First-principles data

LaTiBN [P4/nmm] was studied in PBEsol, where its bulk modulus K equals 129 GPa.

In2Ga2PSb3 [P3m1] was studied in r2SCAN (remark: without LO-TO splitting), where its highest Γ-point phonon frequency equals 311 cm-1.

Sr2PdPtSn6 intermetallic [Amm2] was studied in r2SCAN, where its density equals 7.505 g/cm³, its mean nearest-neighbour (NN) spacing equals 2.824 Å, its a-axis length equals 6.872 Å, its b-axis lattice constant equals 6.845 Å, its lattice parameter c equals 11.19 Å and its average distance between Pd and its 5 nearest neighbours equals 2.664 Å.

Nb3Mo3Al2 intermetallic [R32] was studied in mBEEF, where its enthalpy of formation equals -0.2 eV per atom.